Computed values

Q: What does r2SCAN+rVV10 give for TaN(10-10) [P-6m2] on top of LaMg(100)?
A: The work of separation is 2.43 J/m^2, the shortest interfacial contact distance is 2.33 Å and the contact potential difference Φ(film) − Φ(substrate) is 2.90 eV.